Computed values

Calculations on an O atom (bonded to 2 Ga and 2 Zn; 3.42 Å from the defect) at an O vacancy holding two H (charge +2; as one H on metal and a hydroxyl; the missing O was bonded to 2 Ga and 1 Zn; nearest metals Ga at 2.0 Å, Zn at 2.1 Å, Ga at 2.5 Å, Ga at 3.1 Å and In at 3.4 Å) in a-InGaZnO₄ with LAK on r2SCAN geometries (remark: such values missed their lab check; a learned potential made the glass) yield an electric quadrupole coupling constant C_Q of the O-17 nucleus of 3.22 MHz.